Within PBEsol, anatase-phase TiO2 with 1 Y substituted for Ti and 1 H inserted interstitially in a cell of 8 formula units (energetically preferred among sampled configurations, mechanically free, P1 structure, axes a ≤ b of the anatase parent cell) (remark: the same calculation in r2SCAN+rVV10 missed its lab check; the cell is polar, so this may be a frozen ferroelectric's response) is found to have a soft-mode frequency along a of 257 cm-1, a soft-mode frequency along b of 51 cm-1, a soft-mode frequency along c of 268 cm-1, a soft-mode share of the ionic permittivity along a of 0.22, a soft-mode share of the ionic permittivity along b of 0.40 and a soft-mode share of the ionic permittivity along c of 0.10.

An ordered monolayer of the phosphonic acid C4H11O3P (R-PO(OH)2 → RPO3H* + H*, R = butyl, H* on a surface anion) on bare Cu2O(111) (3.23 molecules per nm², 1 per cell) was studied in r²SCAN+rVV10 on rev-vdW-DF2 geometries (remark: not checked against measurements; a non-stoichiometric surface may be more stable; includes a rearrangement of the surface), where its reaction energy per molecule (from the uncoated surface and the gas, negative if favourable) equals -2.62 eV.

Within transition-state theory on RPBE//r²SCAN+rVV10, the etch step F2(g) → F (on 1 O) + F (on 1 Ti) (F2 breaking its F-F bond) on bare rutile TiO2(110) (1.15 nm² cell) (remark: not checked against measurements; a barrierless path may exist; sensitive to the slab's thickness) is found to have a log10 of the rate of crossing the barrier in s⁻¹ (from the gas at 1 Torr, per free site, 25 °C) of -1.7, a log10 of the rate of crossing the barrier in s⁻¹ (from the gas at 1 Torr, per free site, 250 °C) of 0.3 and a log10 of the rate of crossing the barrier in s⁻¹ (from the gas at 1 Torr, per free site, 600 °C) of 1.6.

Within r²SCAN ΔSCF on HSE06 geometries, an N atom (bonded to 3 Si at 1.68 to 1.76 Å; 3.8 Å from the defect's centre; 3.7 Å into the amorphous Si3N4 from the interface) at a Si dangling bond (backed by two N and one O) (charge -1; 0.2 Å into the amorphous Si3N4 from the interface) in a stack of SiO2/Si3N4 stack (remark: atoms' shifts narrowly missed their lab check; one small model of the interface) is found to have a core-level N 1s binding-energy shift (relative to the mean line inside the amorphous Si3N4 without the defect) of -0.51 eV.

Within r2SCAN, Hg replacing Zr in monoclinic ZrO2 (spin magnetic moments of 1 and 0 μB in charge states -3 and -4, respectively) (remark: one charge is never the lowest (negative U); it has rearranged away from the named sites; such values missed their lab check) is found to have a relaxation energy (charge -3, from the geometry of charge -4) of 1.19 eV, a Huang Rhys factor (charge -3, from the geometry of charge -4) of 75, an effective phonon energy (charge -3, along the -3/-4 configuration coordinate) of 13 meV, a relaxation energy (charge -4, from the geometry of charge -3) of 1.37 eV, a Huang Rhys factor (charge -4, from the geometry of charge -3) of 66 and an effective phonon energy (charge -4, along the -3/-4 configuration coordinate) of 17 meV.

wurtzite-structure AlN ((0001) film strained biaxially by -1%, single-domain switching through the nonpolar layered hexagonal structure) was studied in LDA, where its spontaneous polarization (half the charge switched along c) equals 141.1 μC/cm².

Within RPBE//rev-vdW-DF2, Hf3P2 (Pnma) (remark: not checked against measurements) is found to have an energy of formation (from solid Hf and black phosphorus) of -1.13 eV per atom.

Within r²SCAN+rVV10//rev-vdW-DF2, the (112) surface of CuAl2 (I4/mcm) (outer planes as cut: Al/Al2Cu2/Al/Al at depths of 0.0/0.7/1.3/2.1 Å, axes: 6.0 × 6.0 × 4.9 Å) (remark: not checked against measurements; in this method the crystal is unstable against its neighbouring phases) is found to have a surface energy of 1.43 J/m².

Within HSE06, substitutional Sn on the Se site in freestanding InSe monolayer (remark: such values missed their lab check) is found to have a transition level above valence band (+1/0) of 0.33 eV, a transition level below conduction band (+1/0) of 1.94 eV, a transition level relative to the vacuum level (+1/0) of -6.11 eV, a transition level above valence band (0/-1) of 1.97 eV, a transition level below conduction band (0/-1) of 0.29 eV and a transition level relative to the vacuum level (0/-1) of -4.46 eV.

C at the Σ3 (112)[1-10] symmetric tilt grain boundary (coherent twin) in bcc Mo (solute coverage 1.37 atoms/nm²) was studied in RPBE (remark: the same calculation in r2SCAN missed its lab check), where its segregation energy from its most stable site in bulk Mo (negative if bound) (most stable site) equals -1.23 eV.

Within PBEsol on rescaled r²SCAN geometries (VASP), Se substituting for Si at the (0001) stacking fault, (4,1) in Zhdanov notation, in SiC (P6_3mc, no. 186) (4H stacking, Zhdanov numbers ordered toward the Si-polar face, net charge 0, vs. its bulk k site) (remark: not checked against measurements; a lower structure may be missing) is found to have a site energy (0.3 Å from the fault's middle towards the cation face, in cubic stacking) of 0.141 eV, a site energy (2.2 Å from the fault's middle towards the anion face, in cubic stacking) of 0.152 eV and a site energy (4.7 Å from the fault's middle towards the anion face, in cubic stacking) of 0.001 eV.

the reactant complex (RC) of the silylation GaF3(g) + SiH4(g) → Ga(SiH3)F2(g) + HF(g) (spin multiplicity 1) was studied in ωB97M-V//ωB97X-D3(BJ) (remark: not checked against measurements), where its enthalpy at 298 K relative to the separated reactants equals -30.0 kJ/mol.

Within HSE06 on r²SCAN geometries, an H atom (neighbours Ga at 1.58 Å (which has 4 O), Ga at 1.99 Å (4 O); nearest O at 2.18 and 2.37 Å; H at 2.09 Å) at an O vacancy holding two H (charge 0; as two H on metals; the missing O was bonded to 3 Ga; nearest metals Ga at 2.0 Å, Ga at 2.0 Å, Ga at 2.5 Å, Ga at 3.2 Å and Ga at 3.6 Å) in In-Ga-O in the amorphous phase (In:Ga at. ratio 1:5) (remark: such values missed their lab check, which had only other elements; a learned potential made the glass) is found to have a quadrupole coupling C_Q of ²H of 0.095 MHz and a field-gradient asymmetry η of 0.02.

the gas-phase reaction WOCl4 → WOCl3 + Cl was studied in PBE0-D3(BJ), where its W-Cl distance to the leaving ligand in the reactant equals 2.282 Å, its total Wiberg-Mayer bond order to the leaving ligand equals 0.89, its relaxed force constant of the bond that breaks equals 235 N/m, its Bader charge on the leaving ligand in the reactant equals -0.48 e and its electronic dissociation energy to unrelaxed fragments equals 379 kJ/mol.

An N atom (bonded to 5 Ti at 2.06 to 2.15 Å; 3.1 Å from the defect's centre; in the electrode's outer plane) at F on O's site (1.9 Å into the amorphous HfO2 from the electrode's outer plane) in a stack of amorphous HfO2 between TiN(001) electrodes with 5.2 more O per nm² was studied in LAK ΔSCF on r²SCAN geometries (remark: atoms' shifts narrowly missed their lab check; one small model of the interface; the stack has a lower, rebuilt form), where its core-level N 1s binding-energy shift (relative to the same atom without the defect) equals 0.12 eV.

CHNH(a) → CH(a) + NH(a) on the ruthenium (10-11) surface was studied in rev-vdW-DF2 (remark: not checked against measurements), where its reaction energy (each species adsorbed separately) equals -1.14 eV.

An O atom (neighbours Zn at 1.94 Å (which has 5 O), Zn at 1.97 Å (4 O), Zn at 2.12 Å (4 O), In at 2.14 Å (4 O); 3.42 Å from the defect) at an O vacancy holding two H (charge +1; as H2; the missing O was bonded to 2 In and 2 Zn; nearest metals In at 2.1 Å, Zn at 2.3 Å, In at 2.6 Å, Zn at 3.0 Å and Ga at 3.4 Å) in amorphous phase of In-Ga-Zn-O with 1:1:2 cation stoichiometry was studied in HSE06 on r²SCAN geometries (remark: a learned potential made the glass; it may ionize in a larger cell; this form is never the stable one in HSE06), where its net s spin on the atom (in its PAW sphere) equals 0.010 electrons and its net p spin on the atom (in its PAW sphere) equals 0.071 electrons.

Interstitial Al in B4C (Cm) was studied in r²SCAN with HSE06 band edges (remark: a lower state may be missing; a charge may not be stable; such peaks were too low in GaN), where its emission peak if radiative (electron capture at charge +2) equals 0.99 eV.

Within a collision-limit estimate on CCSD(T)//PBE0-D3(BJ), the gas-phase reaction YCp3(PH3) → YCp3 + PH3 (remark: not checked against measurements) is found to have a log10 of an upper bound on the high-pressure rate constant in s⁻¹ (200 °C) of 12.2 and a log10 of an upper bound on the high-pressure rate constant in s⁻¹ (300 °C) of 13.0.

An O atom (bonded to 2 Ga and 1 Zn; 2.67 Å from the defect) at an O vacancy holding one H (charge +1; as H on metal; the missing O was bonded to 1 In, 2 Ga and 1 Zn; nearest metals Ga at 1.8 Å, In at 2.0 Å, Ga at 2.5 Å, Zn at 2.6 Å and Ga at 3.7 Å) in amorphous In-Ga-Zn oxide (In:Ga:Zn = 1:2:1) was studied in HSE06 on r²SCAN geometries (remark: such values missed their lab check; a learned potential made the glass), where its quadrupole coupling C_Q of ¹⁷O equals 5.04 MHz.

Within HSE06, near-interfacial V_O in an amorphous ZrO2/Al2O3 bilayer, both layers amorphous (at a depth of 0.1 Å in amorphous Al2O3 from interface 1, with 1 Al and 2 Zr nearest neighbors, EF = E_VBM of a-ZrO2, relative to molecular O2) (remark: one site in one model; a nearby site is lower; a lower state of another sort isn't counted; not checked against measurements) is found to have a formation energy (charge 0) of 6.53 eV.

An inhibitor layer of phenol (bound by phenol + OH* → C6H5O* + H2O) on amorphous Al2O3 with 7.2 OH per nm² (1.11 nm² cell) was studied in ωB97M-V//r²SCAN+rVV10 (remark: r2SCAN+rVV10 missed its lab check on layers' densities and losses; one patch of a glass that a learned potential made; the slab has a lower form), where its reaction energy per added molecule (from 0 to 0.9 per nm²) equals -0.66 eV, its reaction energy per added molecule (from 0.9 to 1.8 per nm²) equals -0.50 eV, its reaction energy per added molecule (from 1.8 to 2.7 per nm²) equals -0.45 eV, its reaction energy per added molecule (from 2.7 to 3.6 per nm²) equals -0.39 eV and its reaction energy per added molecule (from 3.6 to 4.5 per nm²) equals 0.27 eV.

(Y + Ta)-doped rutile TiO2 (8-f.u. cell, Ti sites substituted with 1 Y and 1 Ta) (energetically preferred among the configurations studied, no residual stress, space group No. 8 (Cm), a ≤ b (ideal rutile host axes), monodomain at 0 K with strain held fixed) was studied in r²SCAN+rVV10 with PBEsol's Born charges and ε∞ (remark: this method missed its lab check; a very soft mode makes the permittivity uncertain along one axis; the cell is polar, so this may be a frozen ferroelectric's response; undoped rutile TiO2 comes out much too soft), where its lowest principal static permittivity equals 97.9, its middle principal static permittivity equals 113 and its highest principal static permittivity equals 285.

Within scalar-relativistic ωB97M-V, a neutral Sc atom interacting with a neutral Br atom in vacuum (energies in the center-of-mass system, classical scattering by the repulsive branch of the lowest state identified) (remark: not checked against measurements) is found to have a momentum-transfer cross section (at 100 eV) of 4.15 Å², a momentum-transfer cross section (at 300 eV) of 2.45 Å², a momentum-transfer cross section (at 1000 eV) of 1.20 Å² and a momentum-transfer cross section (at 3000 eV) of 0.587 Å².